DFT results

compound	case	functional	remark	result
the gas-phase ligand exchange Al(CH3)2Cl + AlH3 → AlH(CH3)2 + AlH2Cl	-	collision-limit rate theory on ωB97M-V//ωB97X-D3(BJ)	not checked against measurements; no saddle was found, and the real rate may be far lower; the pair may be trapped as a complex	upper bound on log10(reaction probability per collision) at 100 °C (high-pressure limit) -0.7; upper bound on log10(reaction probability per collision) at 200 °C (high-pressure limit) -0.5; upper bound on log10(reaction probability per collision) at 300 °C (high-pressure limit) -0.4; upper bound on log10(reaction probability per collision) at 400 °C (high-pressure limit) -0.3
gas-phase ligand exchange between Ga(CH3)3 and Al(CH3)2Cl to form Ga(CH3)2Cl and Al(CH3)3	-	collision-limit rate theory on ωB97M-V//ωB97X-D3(BJ)	not checked against measurements; no saddle was found, and the real rate may be far lower	upper bound on log10(reaction probability per collision) at 100 °C (high-pressure limit) -3.3; upper bound on log10(reaction probability per collision) at 200 °C (high-pressure limit) -2.6; upper bound on log10(reaction probability per collision) at 300 °C (high-pressure limit) -2.2; upper bound on log10(reaction probability per collision) at 400 °C (high-pressure limit) -1.9
gas-phase ligand exchange between NiCl2 and BH3 to form NiHCl and BH2Cl	-	collision-limit rate theory on ωB97M-V//ωB97X-D3(BJ)	not checked against measurements; no saddle was found, and the real rate may be far lower; the pair may be trapped as a complex	upper bound on log10(reaction probability per collision) at 100 °C (high-pressure limit) -4.6; upper bound on log10(reaction probability per collision) at 200 °C (high-pressure limit) -3.2; upper bound on log10(reaction probability per collision) at 300 °C (high-pressure limit) -2.4; upper bound on log10(reaction probability per collision) at 400 °C (high-pressure limit) -1.8
gas-phase ligand exchange between HfF4 and AlH3 to form HfHF3 and AlH2F	-	collision-limit rate theory on ωB97M-V//ωB97X-D3(BJ)	not checked against measurements; no saddle was found, and the real rate may be far lower; the pair may be trapped as a complex	upper bound on log10(reaction probability per collision) at 100 °C (high-pressure limit) -2.2; upper bound on log10(reaction probability per collision) at 200 °C (high-pressure limit) -1.5; upper bound on log10(reaction probability per collision) at 300 °C (high-pressure limit) -1.1; upper bound on log10(reaction probability per collision) at 400 °C (high-pressure limit) -0.8
gas-phase protolytic ligand exchange between AlCl3 and (CH3)3CNH2 forming Al((CH3)3CNH)Cl2 and HCl	-	collision-limit rate theory on ωB97M-V//ωB97X-D3(BJ)	this method missed its lab check on rates; no saddle was found, and the real rate may be far lower; the pair may be trapped as a complex	upper bound on log10(reaction probability per collision) at 100 °C (high-pressure limit) -8.3; upper bound on log10(reaction probability per collision) at 200 °C (high-pressure limit) -6.9; upper bound on log10(reaction probability per collision) at 300 °C (high-pressure limit) -5.9; upper bound on log10(reaction probability per collision) at 400 °C (high-pressure limit) -5.2
the gas-phase ligand exchange ZrCl4 + BH3 → ZrHCl3 + BH2Cl	-	collision-limit rate theory on ωB97M-V//ωB97X-D3(BJ)	not checked against measurements; no saddle was found, and the real rate may be far lower	upper bound on log10(reaction probability per collision) at 100 °C (high-pressure limit) -12.2; upper bound on log10(reaction probability per collision) at 200 °C (high-pressure limit) -9.3; upper bound on log10(reaction probability per collision) at 300 °C (high-pressure limit) -7.4; upper bound on log10(reaction probability per collision) at 400 °C (high-pressure limit) -6.1
gas-phase reaction Hf(N(CH3)2)4 + SiH(NH2)3 → HfH(N(CH3)2)3 + Si(NH2)3(N(CH3)2)	second reactant: a molecular model of a hydride on nitride; surface modeled: silicon nitride	collision-limit rate theory on ωB97M-V//ωB97X-D3(BJ)	not checked against measurements; no saddle was found, and the real rate may be far lower	upper bound on log10(reaction probability per collision) at 100 °C (high-pressure limit) -3.6; upper bound on log10(reaction probability per collision) at 200 °C (high-pressure limit) -2.9; upper bound on log10(reaction probability per collision) at 300 °C (high-pressure limit) -2.5; upper bound on log10(reaction probability per collision) at 400 °C (high-pressure limit) -2.1
gas-phase ligand-exchange pathway from Ni(tmeda)Cl2 + BH3 to NiH(tmeda)Cl + BH2Cl	tmeda: tetramethylethylenediamine	collision-limit rate theory on ωB97M-V//ωB97X-D3(BJ)	not checked against measurements; no saddle was found, and the real rate may be far lower; a ground state's spin is unsure	upper bound on log10(reaction probability per collision) at 100 °C (high-pressure limit) -8.7; upper bound on log10(reaction probability per collision) at 200 °C (high-pressure limit) -6.7; upper bound on log10(reaction probability per collision) at 300 °C (high-pressure limit) -5.3; upper bound on log10(reaction probability per collision) at 400 °C (high-pressure limit) -4.4
gas-phase ligand exchange between Nb(CH3)3Cl2 and Al(CH3)3 to form Nb(CH3)4Cl and Al(CH3)2Cl	-	collision-limit rate theory on ωB97M-V//ωB97X-D3(BJ)	not checked against measurements; no saddle was found, and the real rate may be far lower; a second search found a slower path, over a saddle	upper bound on log10(reaction probability per collision) at 100 °C (high-pressure limit) -2.0; upper bound on log10(reaction probability per collision) at 200 °C (high-pressure limit) -1.5; upper bound on log10(reaction probability per collision) at 300 °C (high-pressure limit) -1.2; upper bound on log10(reaction probability per collision) at 400 °C (high-pressure limit) -1.0
gas-phase ligand exchange between NbBr5 and AlCl3 to form NbBr4Cl and AlBrCl2	-	collision-limit rate theory on ωB97M-V//ωB97X-D3(BJ)	not checked against measurements; no saddle was found, and the real rate may be far lower	upper bound on log10(reaction probability per collision) at 100 °C (high-pressure limit) -0.1; upper bound on log10(reaction probability per collision) at 200 °C (high-pressure limit) -0.1; upper bound on log10(reaction probability per collision) at 300 °C (high-pressure limit) -0.1; upper bound on log10(reaction probability per collision) at 400 °C (high-pressure limit) -0.1
gas-phase ligand exchange between ScBr3 and Al(CH3)3 to form Sc(CH3)Br2 and Al(CH3)2Br	-	collision-limit rate theory on ωB97M-V//ωB97X-D3(BJ)	not checked against measurements; no saddle was found, and the real rate may be far lower; the pair may be trapped as a complex	upper bound on log10(reaction probability per collision) at 100 °C (high-pressure limit) -4.3; upper bound on log10(reaction probability per collision) at 200 °C (high-pressure limit) -3.1; upper bound on log10(reaction probability per collision) at 300 °C (high-pressure limit) -2.3; upper bound on log10(reaction probability per collision) at 400 °C (high-pressure limit) -1.7
gas-phase ligand exchange between MoI4 and AlCl3 to form MoClI3 and AlCl2I	-	collision-limit rate theory on ωB97M-V//ωB97X-D3(BJ)	not checked against measurements; no saddle was found, and the real rate may be far lower	upper bound on log10(reaction probability per collision) at 100 °C (high-pressure limit) -1.1; upper bound on log10(reaction probability per collision) at 200 °C (high-pressure limit) -0.7; upper bound on log10(reaction probability per collision) at 300 °C (high-pressure limit) -0.4; upper bound on log10(reaction probability per collision) at 400 °C (high-pressure limit) -0.3
gas-phase ligand exchange between ScCl3 and AlH3 to form ScHCl2 and AlH2Cl	-	collision-limit rate theory on ωB97M-V//ωB97X-D3(BJ)	not checked against measurements; no saddle was found, and the real rate may be far lower; the pair may be trapped as a complex	upper bound on log10(reaction probability per collision) at 100 °C (high-pressure limit) -5.9; upper bound on log10(reaction probability per collision) at 200 °C (high-pressure limit) -4.4; upper bound on log10(reaction probability per collision) at 300 °C (high-pressure limit) -3.3; upper bound on log10(reaction probability per collision) at 400 °C (high-pressure limit) -2.6
gas-phase ligand exchange between Ta(CH3)3Cl2 and Al(CH3)3 to form Ta(CH3)4Cl and Al(CH3)2Cl	-	collision-limit rate theory on ωB97M-V//ωB97X-D3(BJ)	not checked against measurements; no saddle was found, and the real rate may be far lower	upper bound on log10(reaction probability per collision) at 100 °C (high-pressure limit) -1.7; upper bound on log10(reaction probability per collision) at 200 °C (high-pressure limit) -1.1; upper bound on log10(reaction probability per collision) at 300 °C (high-pressure limit) -0.7; upper bound on log10(reaction probability per collision) at 400 °C (high-pressure limit) -0.5
gas-phase proton-transfer reaction HfF4 + CH3OH → Hf(CH3O)F3 + HF	-	collision-limit rate theory on ωB97M-V//ωB97X-D3(BJ)	this method missed its lab check on rates; no saddle was found, and the real rate may be far lower	upper bound on log10(reaction probability per collision) at 100 °C (high-pressure limit) -4.4; upper bound on log10(reaction probability per collision) at 200 °C (high-pressure limit) -3.6; upper bound on log10(reaction probability per collision) at 300 °C (high-pressure limit) -3.1; upper bound on log10(reaction probability per collision) at 400 °C (high-pressure limit) -2.7
gas-phase proton-transfer reaction CuCl + CH3OH → Cu(CH3O) + HCl	-	collision-limit rate theory on ωB97M-V//ωB97X-D3(BJ)	this method missed its lab check on rates; no saddle was found, and the real rate may be far lower; the pair may be trapped as a complex	upper bound on log10(reaction probability per collision) at 100 °C (high-pressure limit) -18.5; upper bound on log10(reaction probability per collision) at 200 °C (high-pressure limit) -14.6; upper bound on log10(reaction probability per collision) at 300 °C (high-pressure limit) -12.1; upper bound on log10(reaction probability per collision) at 400 °C (high-pressure limit) -10.3
gas-phase proton-transfer reaction CuI + HCOOH → Cu(HCOO) + HI	-	collision-limit rate theory on ωB97M-V//ωB97X-D3(BJ)	this method missed its lab check on rates; no saddle was found, and the real rate may be far lower	upper bound on log10(reaction probability per collision) at 100 °C (high-pressure limit) -12.2; upper bound on log10(reaction probability per collision) at 200 °C (high-pressure limit) -9.7; upper bound on log10(reaction probability per collision) at 300 °C (high-pressure limit) -8.1; upper bound on log10(reaction probability per collision) at 400 °C (high-pressure limit) -7.0
gas-phase ligand exchange between CuI and BH3 to form CuH and BH2I	-	collision-limit rate theory on ωB97M-V//ωB97X-D3(BJ)	not checked against measurements; no saddle was found, and the real rate may be far lower; one step's saddle wasn't found in DFT	upper bound on log10(reaction probability per collision) at 100 °C (high-pressure limit) -12.7; upper bound on log10(reaction probability per collision) at 200 °C (high-pressure limit) -10.0; upper bound on log10(reaction probability per collision) at 300 °C (high-pressure limit) -8.2; upper bound on log10(reaction probability per collision) at 400 °C (high-pressure limit) -7.0
the gas-phase protolysis AlCl3 + HN(CH3)2 → Al(N(CH3)2)Cl2 + HCl	-	collision-limit rate theory on ωB97M-V//ωB97X-D3(BJ)	this method missed its lab check on rates; no saddle was found, and the real rate may be far lower; the pair may be trapped as a complex	upper bound on log10(reaction probability per collision) at 100 °C (high-pressure limit) -8.0; upper bound on log10(reaction probability per collision) at 200 °C (high-pressure limit) -6.6; upper bound on log10(reaction probability per collision) at 300 °C (high-pressure limit) -5.6; upper bound on log10(reaction probability per collision) at 400 °C (high-pressure limit) -4.9
gas-phase ligand exchange CoCp(CO)2 + AlH3 → CoH(CO)2 + AlH2Cp	-	collision-limit rate theory on ωB97M-V//ωB97X-D3(BJ)	not checked against measurements; no saddle was found, and the real rate may be far lower; one step's saddle wasn't found in DFT; needs a change of spin, so may be far slower	log10 of an upper bound on the reaction probability per collision (100 °C, triplet path, high-pressure limit) -12.4; log10 of an upper bound on the reaction probability per collision (200 °C, triplet path, high-pressure limit) -9.0; log10 of an upper bound on the reaction probability per collision (300 °C, triplet path, high-pressure limit) -6.9; log10 of an upper bound on the reaction probability per collision (400 °C, triplet path, high-pressure limit) -5.3
the gas-phase ligand exchange RhH(CO)4 + AlCl3 → RhCl(CO)4 + AlHCl2	-	collision-limit rate theory on ωB97M-V//ωB97X-D3(BJ)	not checked against measurements; no saddle was found, and the real rate may be far lower	upper bound on log10(reaction probability per collision) at 100 °C (high-pressure limit) -18.7; upper bound on log10(reaction probability per collision) at 200 °C (high-pressure limit) -14.7; upper bound on log10(reaction probability per collision) at 300 °C (high-pressure limit) -12.0; upper bound on log10(reaction probability per collision) at 400 °C (high-pressure limit) -10.1
the gas-phase ligand exchange HfCl4 + BH3 → HfHCl3 + BH2Cl	-	collision-limit rate theory on ωB97M-V//ωB97X-D3(BJ)	not checked against measurements; no saddle was found, and the real rate may be far lower	upper bound on log10(reaction probability per collision) at 100 °C (high-pressure limit) -12.2; upper bound on log10(reaction probability per collision) at 200 °C (high-pressure limit) -9.4; upper bound on log10(reaction probability per collision) at 300 °C (high-pressure limit) -7.5; upper bound on log10(reaction probability per collision) at 400 °C (high-pressure limit) -6.2
gas-phase ligand exchange between Al(CH3)2Cl and Zn(C2H5)2 to form Al(C2H5)(CH3)2 and Zn(C2H5)Cl	-	collision-limit rate theory on ωB97M-V//ωB97X-D3(BJ)	not checked against measurements; no saddle was found, and the real rate may be far lower	upper bound on log10(reaction probability per collision) at 100 °C (high-pressure limit) -1.6; upper bound on log10(reaction probability per collision) at 200 °C (high-pressure limit) -1.3; upper bound on log10(reaction probability per collision) at 300 °C (high-pressure limit) -1.1; upper bound on log10(reaction probability per collision) at 400 °C (high-pressure limit) -0.9
gas-phase ligand exchange between ZrF4 and AlH3 to form ZrHF3 and AlH2F	-	collision-limit rate theory on ωB97M-V//ωB97X-D3(BJ)	not checked against measurements; no saddle was found, and the real rate may be far lower; the pair may be trapped as a complex	upper bound on log10(reaction probability per collision) at 100 °C (high-pressure limit) -3.0; upper bound on log10(reaction probability per collision) at 200 °C (high-pressure limit) -2.1; upper bound on log10(reaction probability per collision) at 300 °C (high-pressure limit) -1.6; upper bound on log10(reaction probability per collision) at 400 °C (high-pressure limit) -1.2